First-principles data

HSE06 (relaxed in HSE06) predicts that N_O in low-density a-InGaZnO4 (4.75 g/cm³) (O site with Ga, Zn and In neighbors at 1.83, 2.00 and 2.06 Å in the pristine host, Fermi level at the CBM, relative to ½N2 and ½O2) (remark: a learned potential made the glass; not checked against measurements, and a related check on crystals missed; one site in one model) has an E_f (q = +1) of 5.83 eV, an E_f (q = 0) of 4.39 eV and an E_f (q = -1) of 3.84 eV. ωB97X-D3(BJ) gives gaseous Hf(NEt2)4 (name: tetrakis(diethylamido)hafnium) a smallest hafnium–nitrogen internuclear separation (central atom to ligand) of 2.052 Å, a longest centre–ligand distance r_max(Hf–N) of 2.064 Å, a smallest N–Hf–N valence angle of 106 ° and a largest angle subtended at Hf by two N atoms of 115 °. ωB97M-V//ωB97X-D3(BJ) gives the gas-phase dissociation GaMe(NCO)⁻ → Ga(NCO)⁻ + CH3 (remark: not checked against measurements) a reaction energy for dissociation at 0 K of 2.56 eV. PBEsol + spin-orbit coupling + Landauer transport gives the Σ5 (210)[001] symmetric tilt grain boundary in CsCl-type IrAl (remark: the same calculation in r2SCAN missed its lab check on pure metals' clean boundaries) an area-specific resistance of 9.19 fΩ m², an average electron reflection coefficient of 74.1 % and a ballistic Landauer conductance per unit area of 0.08059 ×10¹⁵ S/m². ωB97M-V//ωB97X-D3(BJ) gives the electron-attachment-induced cleavage of vapor-phase CHF2CHF into neutral CHF2CF and the atomic hydrogen anion (parent molecule: 1,2,2-trifluoroethyl radical) (remark: not checked against measurements) a 0 K thermochemical threshold energy of 3.24 eV. PBEsol + dilute-defect thermodynamics predicts that Mo_Si antisite paired with an Si interstitial in Mo3Si [Pm-3n] (lowest-energy configuration found) (remark: not checked against measurements) has an effective formation energy at 300 °C in the stoichiometric crystal of 7.55 eV, an effective formation energy at 300 °C with 0.2 at.% excess Mo of 7.10 eV and an effective formation energy at 300 °C with 0.2 at.% excess Si of 8.01 eV. HSE06 ΔSCF on r²SCAN+rVV10 geometries predicts that an In atom (in CH3In; bonded to C, and to 2 O of the surface) of the adsorbed product of the step O-H* + O-InMe2* → (O)2InMe* + CH4 (earlier: InMe3 binds at O-H and loses Me as CH4) on amorphous SiO2 with 4.1 OH per nm² (coverage 0.69 per nm²) (remark: its lab check passed, but had no case like this; one small patch, and a learned potential made the glass; the surface is metastable, as it has a lower form; its calibration, in a metal, may not carry over; the product may have lower forms) has an In 3d5/2 BE (vs. E_vac of the adsorbate-free surface, one-point calibration to experiment) of 451.85 eV. DFT-r2SCAN predicts that Si [Fd-3m] (pure shear stress on the (111) plane in the [-1-12] direction) has an interatomic distance of the Si-Si neighbours stretched most by the load at 17.5% strain in shear of 2.393 Å and an interatomic distance of the Si-Si neighbours stretched most by the load at 21% strain in shear of 2.410 Å. r²SCAN+rVV10//rev-vdW-DF2 predicts that the reaction Al(MeCp)I* → Al(MeCp)* + I* on Al/Sc-terminated Al3Sc(111) (remark: this method puts whole depositions too far uphill; an adsorbate has partly split) has a reaction energy for separately adsorbed reactants and products of -0.33 eV. r²SCAN+rVV10 predicts that a Si atom (in ClSi; bonded to Cl, and to 3 Cu of the surface) of reacted SiCl2 (split into ClSi (on Cu) and Cl (on Cu)) on clean Cu(111) surface (coverage 1.14 × 10¹⁴ cm⁻²) (remark: other products may be lower) has a Si-Cl bond distance of 2.04 Å, a minimum adsorbate–substrate bond length d(Si–Cu) of 2.23 Å, a longest Si–Cu bond length to the surface of 2.25 Å and a vertical offset Δz from the highest non-H atom of the pre-adsorption surface of 1.6 Å. transition-state theory with Eckart tunneling on ωB97M-V//ωB97X-D3(BJ) gives the homogeneous gas reaction in which Ru(CO)4 oxidatively adds H2O to afford RuH(OH)(CO)4 (remark: this method missed its lab check on rates; may be far slower at low pressure) a log10 k at 100 °C (high-pressure limit, k in cm³ molecule⁻¹ s⁻¹) of -23.4, a log10 k at 200 °C (high-pressure limit, k in cm³ molecule⁻¹ s⁻¹) of -21.4, a log10 k at 300 °C (high-pressure limit, k in cm³ molecule⁻¹ s⁻¹) of -20.0 and a log10 k at 400 °C (high-pressure limit, k in cm³ molecule⁻¹ s⁻¹) of -18.9. PBEsol + Boltzmann transport with a constant mean free path predicts that Cu2Sb [P4/nmm] (r2SCAN structure) (remark: not checked against measurements) has a [ρ(B) − ρ(0)]/ρ(0) (orbital, B ⊥ J, mean of three axes, Bλ = 100 T nm) of 1.1 %, a [ρ(B) − ρ(0)]/ρ(0) (orbital, B ⊥ J, mean of three axes, Bλ = 1000 T nm) of 34 %, an orbital Δρ/ρ (B ∥ I, three-axis average, Bℓ = 100 T nm) of 0.49 % and an orbital Δρ/ρ (B ∥ I, three-axis average, Bℓ = 1000 T nm) of 13 %. PBE0-D3(BJ)//ωB97X-D3(BJ) gives gaseous WO2 (name: tungsten dioxide) a ΔE(singlet → triplet) excluding zero-point energy of 0.14 eV. rev-vdW-DF2 gives Se on Mo's site in free-standing monolayer 2H-MoSe2 (remark: such values missed their lab check) an E(+/0) - E_VBM of -0.04 eV, an E_CBM - E(+/0) of 1.54 eV, a (+1/0) transition level referenced to vacuum of -5.58 eV, an E(0/−) - E_VBM of 1.08 eV, an E_CBM - E(0/−) of 0.41 eV and a (0/-1) transition level referenced to vacuum of -4.45 eV. DFT (LDA) gives wurtzite AlN with In on 16.7% of the cation sites and Gd on 16.7% of the cation sites (stress-free, one quasi-random Al32In8Gd8N48 cell) a c-axis longitudinal acoustic velocity with piezoelectric stiffening of 7.50 km s⁻¹. LAK on r²SCAN geometries gives an O atom (bonded to 3 Ga; 2.50 Å from the defect) at an O vacancy holding one H (charge -1; as H on metal; the missing O was bonded to 3 Ga; nearest metals Ga at 1.8 Å, Ga at 1.9 Å, Ga at 2.3 Å, Zn at 3.1 Å and Zn at 3.2 Å) in Ga-Zn-O in the amorphous phase (Ga:Zn at. ratio 1:1) (remark: such values missed their lab check; a learned potential made the glass; metals trap two of the electrons, and in HSE06 such forms are almost never as stable as charge +1) a C_Q(¹⁷O) of 4.92 MHz. B2GP-PLYP-D3(BJ)//ωB97X-D3(BJ) gives the gas-phase dissociative ionization e⁻ + HfCl3(O2CH) → HfCl3⁺ + O2CH + 2 e⁻ (remark: not checked against measurements) a 0 K thermochemical threshold energy of 13.59 eV. DFT-PBEsol gives the band of the symmetric Mo-O stretch of O bonded to In and Mo (mixed with the skeletal bend at In bonded to six O; one mode per cell) at the reacting site after the step O-H* + MoO2Cl2 → O-MoO2Cl* + HCl on hydroxylated (111) surface of bixbyite In2O3 with a bridging OH density of 3.4 nm⁻² (supercell cross-section 1.8 nm²) (remark: not checked against measurements; noisy force constants; the product may have lower forms) a per-cell infrared absorption intensity for light polarized normal to the surface of 82 km/mol. rev-vdW-DF2 predicts that bond scission in CHOH* yielding COH* + H* on hexagonal MoSi2(10-11) terminated by Si atoms (remark: the barrier may be too low, as DFT didn't follow the whole path) has a d(C–H) at the transition state for the bond being cleaved of 1.71 Å, an imaginary frequency of the transition state (magnitude, rigid slab) of 522 1/cm, a net atomic Bader charges summed over the adsorbate in the transition state of -0.93 e and a change in forward activation energy on including zero-point energy of -0.16 eV. rev-vdW-DF2 gives 1,3-dimethylimidazol-2-ylidene adsorbed on Ru(0001), with a quarter layer of O in hcp hollows (2×2) (coverage 0.99 per nm², intact) (remark: a bond of the surface opens) a shortest adsorbate–surface C–O distance of 1.27 Å. scalar-relativistic ωB97M-V gives an isolated neutral Ga–W atom pair (zero of energy at infinitely separated atoms, lowest electronic state obtained) (remark: not checked against measurements) a pair interaction energy at an interatomic distance of 0.8 Å of 453.8 eV and a pair interaction energy at an interatomic distance of 0.9 Å of 274.3 eV. B2GP-PLYP-D3(BJ)//ωB97X-D3(BJ) predicts that the gas-phase dissociative electron attachment e⁻ + NEt2 → NEt + C2H5⁻ (parent molecule: diethylaminyl radical) (remark: not checked against measurements) has a 0 K thermochemical threshold energy of 3.39 eV. DFT-r2SCAN gives Mn on the Al site at the (112)[1-10] symmetric tilt grain boundary of θ-CuAl2 (1.21 solute atoms/nm²) (remark: may include another fault beside the boundary; a lower structure may exist) a minimum Mn-Cu distance of 2.64 Å, a minimum Mn-Al distance of 2.68 Å, a grain boundary expansion relative to the clean boundary, measured along the boundary normal of -0.03 Å and a Mn dopant magnetic moment of 3.71 Bohr magnetons. CCSD(T)//ωB97X-D3(BJ) predicts that the electron-attachment-induced cleavage of vapor-phase SiH2ClBr into neutral SiH2Cl and the atomic bromine anion (remark: not checked against measurements) has a 0 K thermochemical threshold energy of 0.70 eV.